Simulation summary

At the r²SCAN level, the Ti_Cu–S_Cu defect pair in Cu [Fm-3m, #225] (separated by 4.54 Å, their lattice sites by 4.37 Å, 2 host atoms adjacent to both, 108-site supercell) shows an excess relaxation volume of the pair over the two separated defects combined of 0.0 Å³, a max. displacement of a matrix atom of 0.06 Å, a net Bader charge of titanium of 1.39 e, a closest Ti-Cu contact of 2.55 Å, a distance of the titanium atom from its nominal lattice position of 0.03 Å and a net Bader charge of sulfur of -0.75 e.

At the r²SCAN level, the Mn_Al + O_i defect complex in Al [Fm-3m, #225] (supercell of 108 sites, pair distance 3.41 Å, 2 shared host neighbours, O with 4 neighbouring Al) shows an excess relaxation volume of the pair over the two separated defects combined of 0.5 Å³, a max. displacement of a matrix atom of 0.17 Å, a net Bader charge of manganese of -0.39 e, a closest Mn-Al contact of 2.75 Å, a distance of the manganese atom from its nominal lattice position of 0.05 Å and a net Bader charge of oxygen of -1.86 e.